First-principles data

Crystal; Symmetry; Case; expt.; Functional; Remark; Result
SbBO3; P-1; sheet, 1 layer; -; r2SCAN+D3(BJ); -; ionization energy 6.14 eV
orthorhombic CaAg2GeS4 (100); I222, orthorhombic; 10.2 Å thick; -; DFT-PBEsol; -; ionization energy 5.40 eV
cubic lanthanum monoxide (110); I-43m, cubic; 10.5 Å thick; -; DFT-HSE06; doubtful: it includes the strain energy of another functional's geometry; surface energy 0.70 J/m2
Hf3SnSSe7; P3m1; neutral Se vacancy (site 3 of 7), 36-atom cell; -; r2SCAN+D3(BJ); doubtful: the moment doesn't fit the electron count, so bands are partly filled on this k-mesh; "calculated widest gap near the Fermi level 0.424 eV; calculated gap between filled and empty levels 0.000 eV"
rhombohedral Rh2Co5Ni (11-20); R3m, rhombohedral; 5.1 Å thick; -; DFT-r2SCAN; doubtful: it includes the strain energy of another functional's geometry; surface energy 2.35 J/m2
WMoS2Se2; Pmm2; neutral Mo-on-Se antisite (next to 2 Mo and 1 W), 24-atom cell; -; rVV10; -; "net spin moment of the cell 2 μB; largest spin moment on one atom 1.476 μB"
tetragonal HfGaAl2; I4/mmm, tetragonal; neutral Hf on the Al site, 36-atom cell, chemical potentials of the pure elements; -; PET-OMat-S (machine-learned potential); -; formation energy 1.00 eV
monoclinic Sc4BiSbS2; C2/c, monoclinic; -; -; r2SCAN+SOC; doubtful: it includes the strain energy of another functional's geometry; formation energy -1.47 eV/atom
hexagonal ScRuIn (10-10); P-62m, hexagonal; 17.5 Å thick; -; DFT-HSE06; doubtful: it includes the strain energy of another functional's geometry; surface energy 1.42 J/m2
hexagonal Mg4ZnNi3O8; P-6m2, hexagonal; -; -; SevenNet-0 (machine-learned potential); -; bulk modulus 118 GPa
monoclinic Cd2HgZn2S5; Cm, monoclinic; neutral vacancy on the Zn sublattice (site 1 of 2), supercell of 30 atoms; -; DFT-r2SCAN; doubtful: the moment doesn't fit the electron count, so bands are partly filled on this k-mesh; "calculated widest gap near the Fermi level 1.413 eV; calculated gap between filled and empty levels 0.000 eV"
Mg2Ga10B3N3P12; P1; close pair; -; DFT-PBEsol; doubtful; "net spin moment of the cell 0.240 μB; largest spin moment on one atom 0.040 μB"
Sc3RhAl3Si2; P-62m; Cd substituting for Al, 1 in 9; -; r2SCAN+SOC; -; density of states within about 0.4 eV of the Fermi level 0.309 states/eV per atom
rhombohedral YRh2PdGa4 (11-20); R-3m, rhombohedral; 6.3 Å thick; -; DFT-HSE06; -; work function 4.32 eV
LaCoBN; P4/nmm; (100) surface, 5.5 Å film; -; DFT (LDA); -; work function 3.45 eV
tetragonal YZrGe (100); P4/nmm, tetragonal; 16.5 Å thick; -; vdW-DF-cx; -; work function 2.82 eV
Sc4SbTe3; I4/mmm; (100) surface, 11.6 Å film; -; DFT-HSE06; -; work function 3.38 eV
CaCl2; P42/mnm; (101) surface, 3.5 Å film; -; vdW-DF; -; ionization energy 6.55 eV
rhombohedral dimolybdenum carbide (11-20); R-3m, rhombohedral; 7.4 Å thick; -; DFT-r2SCAN; -; surface energy 3.31 J/m2
orthorhombic CaLa2Zn (010); Immm, orthorhombic; 10.8 Å thick; -; mBEEF; -; work function 2.80 eV
orthorhombic Mo2RhPt; Pmm2, orthorhombic; neutral vacancy on the Pt sublattice, 32-atom cell, chemical potentials of the pure elements; -; DFT-PBEsol; -; formation energy 3.87 eV
trigonal TiNbCAs; P-3m1, trigonal; -; -; DFT-r2SCAN; -; "lattice constant a 3.281 Å; lattice constant c 11.86 Å; density 6.838 g/cm³; mean distance to the nearest neighbour 2.310 Å; shortest distance between two atoms 2.198 Å"
orthorhombic K3TaSe2Po2; Fmm2, orthorhombic; Hf substituting for Ta, on 1 of 4 sublattice sites; -; DFT-PBEsol; -; substitution energy -0.52 eV
triclinic Se5S3; P1, triclinic; -; -; r2SCAN+D3(BJ); -; formation energy 0.06 eV/atom
monoclinic Ga2Al6P6BiSb; Cm, monoclinic; -; -; DFT (LDA); doubtful: it includes the strain energy of another functional's geometry; energy of mixing from GaAl3P3Sb and GaAl3P3Bi in the P3m1 structure 0.932 meV/atom
Y3AuAl3Ge2; P31m; Sr substituting for Y, 1 in 9; -; DFT-PBEsol; -; substitution energy 0.90 eV
rhombohedral bismuth selenide; R-3c, rhombohedral; neutral native Se interstitial, supercell of 30 atoms; undoped Bi2Se3 (tetradymite, R-3m): band gap 0.27 eV (298 K); DFT-HSE06; -; "calculated widest gap near the Fermi level 1.147 eV; calculated gap between filled and empty levels 1.147 eV"
orthorhombic In5Ga2Sb7; F222, orthorhombic; Cd substituting for In (site 2 of 3), 20% Cd doping; -; DFT-r2SCAN; -; "lattice constant a 3.168 Å; lattice constant b 8.113 Å; lattice constant c 56.99 Å; mean distance from the doped site to its 6 nearest neighbours 3.044 Å; change in volume per atom -0.976 %"
wurtzite gallium phosphide; P63mc, hexagonal; Zn substituting for Ga, on 1 of 18 sublattice sites; -; DFT-r2SCAN; -; substitution energy 1.01 eV
rhombohedral LiAuH2 (11-20); R-3m, rhombohedral; 11.0 Å thick; -; mTASK; -; calculated smallest direct gap 2.278 eV
CaY2As2; P4/mbm; (100) surface, 11.6 Å film; -; HISS; -; calculated band gap 0.00 eV
hexagonal Fe3Ge; -; Co substituting for Ge, on 1 of 6 sublattice sites; -; DFT-PBEsol; -; "density of states within about 0.4 eV of the Fermi level 1.115 states/eV per atom; spin polarisation near the Fermi level 1.32 %; largest spin moment on one atom 2.059 μB"